DFT results

HSE06 predicts that C30H24N4 (space group P-1) has a calculated energy band gap of 1.10 eV.
r2SCAN+rVV10 gives Br$_6$FrRe (space group #15) a calculated energy band gap of 0.00 eV.
HSE06 gives AuBaScTe$_3$ (space group #62) a calculated energy band gap of 0.87 eV.
HSE06 predicts that Cl$_6$CrK$_2$Tl (space group #14) has a calculated energy band gap of 3.38 eV.
HSE06 predicts that CH$_3$ClN$_4$O$_4$ (space group #14) has a calculated energy band gap of 6.23 eV.
r2SCAN+rVV10 predicts that AsLa$_3$N (space group #12) has a calculated energy band gap of 0.00 eV.
HSE06 gives AlCa$_2$FO$_9$Si$_2$Ti (space group #2) a calculated energy band gap of 4.87 eV.
HSE06 gives Fr$_2$Po$_2$Pt (space group #71) a calculated energy band gap of 1.25 eV.
HSE06 gives NPSr$_2$Zn (space group #11) a calculated energy band gap of 1.69 eV.
HSE06 gives Ag$_3$Br$_8$K$_2$ (space group #12) a calculated energy band gap of 0.00 eV.
r²SCAN gives CCe$_2$Co$_2$Ge$_2$ (space group #12) a calculated energy band gap of 0.00 eV.
HSE06 predicts that InPoSi (space group #166) has a calculated energy band gap of 0.49 eV.
r²SCAN gives Ta3W (space group Cmcm) a calculated energy band gap of 0.00 eV.
HSE06 gives Sr2SiO4 (space group P21/m) a calculated energy band gap of 6.21 eV.
HSE06 predicts that InS$_3$YZn (space group #63) has a calculated energy band gap of 2.59 eV.
HSE06 predicts that As$_2$Ba$_4$Sb (space group #122) has a calculated energy band gap of 0.00 eV.
HSE06 gives AgF$_6$PdPt (space group #102) a calculated energy band gap of 1.25 eV.
HSE06 gives Rb3ErNb2O8 (space group P-3m1) (remark: 4f levels left out) a calculated energy band gap of 5.97 eV.
HSE06 predicts that C$_{11}$H$_{16}$N$_6$O$_6$ (space group #2) has a calculated energy band gap of 4.63 eV.
HSE06 predicts that B$_2$BaO$_6$Sc (space group #15) has a calculated energy band gap of 0.62 eV.
HSE06 predicts that K2LaCeO4 (space group P2/m) has a calculated energy band gap of 2.79 eV.
HSE06 predicts that CaAgSbTe3 (space group P21/m) has a calculated energy band gap of 1.22 eV.
HSE06 predicts that AgHfRbS$_3$ (space group #11) has a calculated energy band gap of 1.84 eV.
r2SCAN+rVV10 predicts that BrH$_2$LuO$_2$ (space group #62) has a calculated energy band gap of 4.55 eV.